Calculated properties

trigonal SnSi3Ge4 [P3m1, no. 156], +3.6% biaxial (0001) strain at constant perpendicular cell length | GFN1-xTB (tight binding) | calculated electronic band gap: 0.00 eV